| formula | symmetry | theory | least direct HSE06 gap's slope with the logarithm of the volume [eV] |
|---|---|---|---|
| CaMgCu2As2 | R-3m | HSE06 under pressure (with r2SCAN's cells and pressures) | -4.42 |
| Tl₆Si₂O₇ | P3̄, no. 147 | HSE06 under pressure (with r2SCAN's cells and pressures) | 6.67 |